Computed values

crystal  space group  case  functional  result
Cu3Se2  Cmm2  -3.6% biaxial strain in the (001) plane, other dimensions held  vdW-DF-C09  electronic density of states near the Fermi level (within about 0.2 eV) 0.764 states/eV per atom; energy difference ΔE with respect to the unstrained lattice 23.19 meV per atom; average in-plane normal stress (+ tensile, − compressive) -6.606 GPa
trigonal NiPtCoFe₃  P3m1, no. 156  biaxially strained by -2.25% in the (0001) plane  DFT-r2SCAN  electronic density of states near the Fermi level (within about 0.2 eV) 0.577 states/eV per atom; spin polarization near EF -60.77 %; maximum local spin moment 2.822 Bohr magnetons
Ta2Te5  I4/mmm  -  DFT (LDA)  electronic density of states near the Fermi level (within about 0.2 eV) 0.632 states/eV per atom
tetragonal Al₆Cu₂Rh  I4/mmm, no. 139  pressure: 3 GPa  MS2  electronic density of states near the Fermi level (within about 0.2 eV) 0.335 states/eV per atom
NbVO4  Cmmm  +2.25% uniaxial strain along [001], other dimensions held  DFT-PBEsol  electronic density of states near the Fermi level (within about 0.2 eV) 0.633 states/eV per atom; spin polarization near EF 85.86 %; maximum local spin moment 1.572 Bohr magnetons; energy difference ΔE with respect to the unstrained lattice 5.760 meV per atom; uniaxial tensile stress (negative in compression) 7.585 GPa
orthorhombic PdTh  Pnma, no. 62  -  DFT-PBEsol  electronic density of states near the Fermi level (within about 0.2 eV) 0.864 states/eV per atom
tetragonal PtRuMn₆O₂  P4/mmm, no. 123  -  DFT-PBEsol  electronic density of states near the Fermi level (within about 0.2 eV) 0.957 states/eV per atom; spin polarization near EF 19.61 %; maximum local spin moment 3.215 Bohr magnetons
tetragonal Co₂RbAs₂  I4/mmm, no. 139  in the CsCo₂As₂ lattice  DFT-PBEsol  electronic density of states near the Fermi level (within about 0.2 eV) 0.461 states/eV per atom
trigonal MoWN₂  P-3m1, no. 164  -  DFT-PBE  electronic density of states near the Fermi level (within about 0.2 eV) 0.431 states/eV per atom; mean Fermi speed 7.430 10⁵ m/s
D1a Ni₄Mo  -  biaxially strained by +0.5% in the (001) plane  DFT-PBE  electronic density of states near the Fermi level (within about 0.2 eV) 1.057 states/eV per atom; energy difference ΔE with respect to the unstrained lattice 0.348 meV per atom; average in-plane normal stress (+ tensile, − compressive) 1.197 GPa
cubic ReScCaSrO₆  F-43m, no. 216  -  DFT-PBE  electronic density of states near the Fermi level (within about 0.2 eV) 0.409 states/eV per atom; spin polarization near EF 31.97 %; maximum local spin moment 0.674 Bohr magnetons
orthorhombic Sn₂GeSi  Pmm2, no. 25  biaxially strained by -0.75% in the (100) plane  rSCAN  electronic density of states near the Fermi level (within about 0.2 eV) 0.038 states/eV per atom
trigonal Si₅C₄Ge  P3m1, no. 156  pressure: 4 GPa  GFN1-xTB (tight binding)  electronic density of states near the Fermi level (within about 0.2 eV) 0.183 states/eV per atom
rhombohedral SnNiSb₂  R3m, no. 160  -  LAK  electronic density of states near the Fermi level (within about 0.2 eV) 0.590 states/eV per atom; mean Fermi speed 6.007 10⁵ m/s
hexagonal bismuth monoselenide  P6₃/mmc, no. 194  -  PBE+D4  electronic density of states near the Fermi level (within about 0.2 eV) 0.496 states/eV per atom; mean Fermi speed 8.403 10⁵ m/s
RuCu  P-6m2  -  DFT (LDA)  electronic density of states near the Fermi level (within about 0.2 eV) 1.300 states/eV per atom; mean Fermi speed 3.533 10⁵ m/s